First-principles data

Task: estimate the DFT-r2SCAN result for Taᵢ migration in Ti₃SiC₂ (space group P6₃/mmc, No. 194).
Answer: Bader charge of Ta in the lowest-energy configuration 1.52 e, magnetic moment of the tantalum atom in the minimum-energy configuration 0.02 μB, ground-state relaxation volume 16.1 Å³, closest Ta-C contact in the lowest-energy structure 2.13 angstrom and closest Ta-Si contact in the lowest-energy structure 2.70 angstrom

Task: estimate the r2SCAN on r2SCAN+rVV10 geometries result for a surface Ta atom (bonded to 10 Ta, and to Cl and Hf of the adsorbate; 0.1 Å below the adsorbate-free surface's top heavy atom; one of 2 alike) beside intact adsorbed HfCl4 on clean Ta(110) (coverage 0.81 per nm²) (remark: partly dissociated, with a bond stretched by over 18%).
Answer: Bader atomic charge q(Ta) in the electronic ground state 0.05 e and q_Bader(Ta) with the core hole (hole charge included) -0.71 e

Q: What does DFT-r2SCAN give for an Ta atom inserted into amorphous Si₃N₄ (charge +4, mean over cells' lowest sites) (remark: a learned potential made the glass; the guest binds to a flaw of the glass in some cells)?
A: The q_Bader(Ta) is 2.42 e and the M_tot is 1 μB.

Q: What does r2SCAN on r2SCAN+rVV10 geometries give for a Ta atom (bonded to 5 F, and to O of the surface) of intact adsorbed TaF5 on Si(100)-(2×1) with one OH and one H coadsorbed on each dimer in a non-alternating arrangement along the row (coverage 0.85 per nm²) (remark: the surface is metastable, as it has a lower form; less sure, as electrons probably drifted into a level that the hole pulls down)?
A: The q_Bader(Ta) with the core hole (hole charge included) is 2.99 e and the gain in QTAIM electron population of the adsorbate due to the core hole (exaggerates the charge transfer) is 0.57.

Q: What does DFT-r2SCAN give for Ga on Hf's site next to Ta on Hf's site in HfZrO4 (space group Pc) (polar orthorhombic phase, Hf and Zr in alternate (001) planes, charge 0, atom: Ta with 7 O at 1.93 to 2.24 Å, part of the defect)?
A: The ground-state q_Bader(Ta) is 2.95 e.

Q: What does r2SCAN on r2SCAN+rVV10 geometries give for a Ta atom (bonded to H and 5 Cl) of intact adsorbed TaCl5 on TiN(111), with a full layer of O in the places of the next N, and H on one O in three (coverage 1.08 per nm²) (remark: an idealized termination; a bond of the surface opens)?
A: The Bader atomic charge q(Ta) in the electronic ground state is 2.44 e, the q_Bader(Ta) with the core hole (hole charge included) is 1.94 e and the gain in QTAIM electron population of the adsorbate due to the core hole (exaggerates the charge transfer) is 1.14.